Simulation summary

At the r²SCAN+rVV10 level, tetragonal (P42/nmc) HfO2:Sc with Sc at a cation-site fraction of 6.25% and compensating V_O at an O-site fraction of 1.56% (Hf30Sc2O63 SQS supercell, one configuration, matched to the polar phase's (111) plane at 0% biaxial strain, own lowest-energy orientation) (remark: this method missed its lab check; the tetragonal cell is distorted, and is tetragonal only on average) shows an energy above the polar Pca2_1 film of 48.9 meV per formula unit.
At the DFT-LDA level, ZrO2 (polar orthorhombic Pca2₁) doped with Sc on 12.5% of the cation sublattice and charge-balanced by vacancies on 3.12% of O sites (Zr28Sc4O62 SQS supercell, one configuration, matched to the polar phase's (111) plane at 0% biaxial strain, own lowest-energy orientation) (remark: not checked against measurements; the polar phase is strongly distorted; the best-oriented polar phase is strongly distorted) shows an energy above the polar Pca2_1 film of 0.0 meV per formula unit.